[PBE0-D3(BJ)//ωB97X-D3(BJ)] gas-phase ion-pair formation e⁻ + BMe2(NMe3) → BMe(NMe3)⁺ + CH3⁻ + e⁻ (remark: not checked against measurements): thermochemical threshold energy at 0 K = 8.96 eV
[PBE0-D3(BJ)//ωB97X-D3(BJ)] gas-phase ion-pair formation e⁻ + B(CH2Ph)Cl2 → B(CH2Ph)Cl⁺ (rearranged) + Cl⁻ + e⁻ (remark: not checked against measurements): thermochemical threshold energy at 0 K = 7.82 eV
[B2GP-PLYP-D3(BJ)//ωB97X-D3(BJ)] gas-phase ion-pair formation e⁻ + Zr(MeCp)(OMe) → Zr(MeCp)⁺ + OCH3⁻ + e⁻ (remark: not checked against measurements): thermochemical threshold energy at 0 K = 9.13 eV
[r²SCAN-D4//ωB97X-D3(BJ)] gas-phase dissociative electron attachment e⁻ + Ru(dmbd)(CO)2 → Ru(dmbd)(CO)⁻ + CO, dmbd: 2,3-dimethylbutadiene (remark: not checked against measurements): thermochemical threshold energy at 0 K = 1.32 eV